monoclinic HfO2 in P21/c, Nb on Hf's site next to Zr on Hf's site, charge 0, spin 1/2, about C1 symmetry, nucleus: Zr with 7 O at 2.04 to 2.27 Å, part of the defect, 3.92 Å from the atom with the most spin; PBEsol on HSE06 geometries; spin density integrated over the atom's Voronoi cell: 0.025 electrons
cubic rocksalt (B1) GaN with magnesium and tungsten substituting 6.25% and 2.08% of the cations, respectively, 0 GPa, Ga44Mg3WN48 quasirandom supercell, single configuration; HSE06 on r2SCAN+rVV10 geometries (remark: this method missed its lab check); calculated electronic band gap (counting any defect levels): 2.12 eV
a-InGaZnO4 at a low density of 5.24 g/cm³, In atom (neighbours O at 2.01, 2.03, 2.05 and 2.12 Å; nearest metal In at 3.07 Å; 2.57 Å from the defect) at an O vacancy with one H 3.9 Å away (charge 0; as H on metal; the missing O was bonded to 1 In, 2 Ga and 1 Zn; the metals nearest to the vacant site are In at 2.0 Å, Zn at 2.3 Å, Zn at 2.4 Å, In at 2.6 Å and Zn at 3.5 Å); LAK on r2SCAN geometries (remark: a learned potential made the glass; it may ionize in a larger cell; this form is never the stable one in HSE06); s-like net spin within the atom's PAW radius: 0.012 electrons; on-site p spin magnetisation within the PAW radius: 0.002 electrons; d component of the site-projected spin magnetisation (PAW sphere): 0.001 electrons
NbC (111) in Fm-3m, #225, one face of a slab cut with steps, 15.5 Å thick, lateral cell 6.34 by 6.34 Å, included angle 60°, C lying 0.32 Å under that face's outermost atom; DFT (r2SCAN) (remark: r2SCAN probably overstates the clean faces' magnetism; may depend on the slab's thickness); QTAIM charge (lower of the 2 different values it takes): -0.49 e; QTAIM charge (higher of the 2 different values it takes): -0.40 e; nearest-neighbor C–C bond length, minimum of 2 distinct values: 1.318 Å; shortest carbon–carbon separation, upper of 2 distinct values: 1.328 Å
amorphous In2O3, O atom (bonded to 4 In; 2.72 Å from the defect) at interstitial H (charge -1; as H on metal; nearest metals In at 2.1 Å, In at 2.2 Å, In at 2.4 Å, In at 2.5 Å and In at 3.2 Å); LAK on r2SCAN geometries (remark: such values missed their lab check; a learned potential made the glass; usually not the lowest form at this charge; includes a lasting rearrangement of the glass); ¹⁷O NMR quadrupolar coupling parameter C_Q: 1.81 MHz
amorphous In-Zn mixed oxide with a molar In-to-Zn ratio of 1:5, Zn atom (bonded to 4 O; 3.52 Å from the defect) at interstitial H (charge +1; as a hydroxyl; nearest metals Zn at 2.4 Å, Zn at 2.5 Å, Zn at 2.5 Å, Zn at 2.6 Å and In at 2.7 Å); DFT (r2SCAN) (remark: such values missed their lab check; a learned potential made the glass); ⁶⁷Zn NMR quadrupolar coupling parameter C_Q: 25.5 MHz; η_Q: 0.88
HfSiO4 in I41/amd, #141, substitutional Cu on the Hf site, charge 0, spin 3/2, about Cs symmetry, nucleus: Si with 4 O at 1.57 to 1.67 Å, 3.49 Å from the atom with the most spin; r2SCAN on HSE06 geometries (remark: a lower, rearranged state exists; the ground state is unsure; the isotropic part lacks core polarization); isotropic HFCC of ²⁹Si: 9.70 MHz; anisotropic HF interaction constant b for ²⁹Si (defined by A∥ = a + 2b): -0.14 MHz
otherwise H-covered Ge(001)-2×1, reaction SiHCl3(g) → SiHCl2* + Cl* (dissociative adsorption; SiHCl2 goes to the Ge atom and Cl to the Sn atom) at the two atoms of one dimer (bare Ge and bare Sn), 2.56 nm² cell; transition-state theory on HSE06-D3(BJ)//r2SCAN+rVV10 with a ωB97M-V cluster correction (remark: r2SCAN+rVV10 missed its lab check on barriers); common logarithm of the barrier-crossing frequency per free site, in s⁻¹, from the gas at 1 Torr and 300 °C: -1.0; common logarithm of the barrier-crossing frequency per free site, in s⁻¹, from the gas at 1 Torr and 400 °C: -0.7; common logarithm of the barrier-crossing frequency per free site, in s⁻¹, from the gas at 1 Torr and 500 °C: -0.5; base-10 logarithm of the rate constant (s⁻¹) at 300 °C, with the adsorbed state as the initial state: 5.2; base-10 logarithm of the rate constant (s⁻¹) at 400 °C, with the adsorbed state as the initial state: 6.1; base-10 logarithm of the rate constant (s⁻¹) at 500 °C, with the adsorbed state as the initial state: 6.8
interstitial Si near the interface of SiO2 on Si(001) (model 3), in amorphous SiO2, 0.2 Å from interface 1, coordinated by 2 O and 2 Si in charge state +2 and by 1 O and 2 Si in charge state 0; DFT (r2SCAN) (remark: one site in one model; the defect moves or rebonds away from this site; its depth differs with its charge; the same calculation in HSE06 missed its lab check); effective correlation energy U_eff at charge state +1: 0.80 eV
β-Ga2O3:Y (C2/m) with [Y] = 3.2×10²¹ cm⁻³ (8.33% of the Ga sites), neutral dopant in a periodic supercell, site coordinated by 6 O, undoped r2SCAN lattice parameters, without SOC; DFT (r2SCAN) (remark: the same calculation in HSE06 missed its lab check); calculated energy gap change due to doping, between the band edges of host character: 0.328 eV
formation of [As(C6H4O2)2(OH)2]⁻ and 2 H2O from [As(C6H4O2)(OH)4]⁻ and C6H6O2 in water, ligand, in any protonation state: catecholate; PBE0-D3(BJ)/SMD//B3LYP-D4 with 12 explicit outer waters (remark: not checked against measurements, and ωB97M-V/SMD's mean absolute error on binding constants is 2.5 log units); log K_eq at 25 °C: 6.3
C-type Y2O3, substitutional N on the O site next to an Y vacancy, charge +4, C1 symmetry, local vibrational mode: the 6th highest of 6, mostly of atoms other than the defect's N; DFT (r2SCAN) (remark: its lab check passed, but had no case like this); wave number within the harmonic approximation: 711 cm⁻¹; harmonic wavenumber after ¹⁴N → ¹⁵N isotopic substitution at the defect N atom: 709 cm⁻¹